Calculated properties

* adsorbate-free Co(0001), surface Co atom (bonded to 9 Co, and to C of the adsorbate; 0.1 Å above the adsorbate-free surface's top heavy atom; one of 3 alike) beside the adsorbed product of the step InMe3 → InMe2* + Me*, adsorbed at a surface density of 1.19 × 10¹⁴ per cm²: r2SCAN ΔSCF on r2SCAN+rVV10 geometries (remark: its lab check passed, but had no case like this; the product may have lower forms; about the mean of a spin-split line) Co 2p3/2 relative binding energy (substrate line set to zero) -0.06 eV, initial-state contribution to the Co 2p3/2 core-level shift relative to the substrate peak -0.11 eV, core-hole screening contribution to the Co 2p3/2 BE shift relative to the substrate signal 0.05 eV